{"formula": "In3GaAl2As6", "sg": "#8", "case": "germanium dopant on an indium site (GeIn) (site 2 of 3), sublattice concentration 1/9", "xc": "DFT (LDA)", "remark": "doubtful: it includes the strain energy of another functional's geometry", "substitutional energy [eV]": 1.12}
{"formula": "AuCu2In", "sg": "#119", "case": "silver dopant on a gold site (AgAu), sublattice concentration 1/9", "xc": "DFT-PBEsol", "substitutional energy [eV]": 0.40}
{"formula": "Y2Ni12P7", "sg": "P-6", "case": "Cl substituting for P (3-fold site), 1 in 14", "xc": "DFT-HSE06", "remark": "doubtful: it includes the strain energy of another functional's geometry", "substitutional energy [eV]": 1.61}
{"formula": "Zr6IrSn2", "sg": "#189", "case": "indium dopant on a tin site (InSn), sublattice concentration 1/6", "xc": "MACE-MPA-0 (machine-learned potential)", "substitutional energy [eV]": 0.77}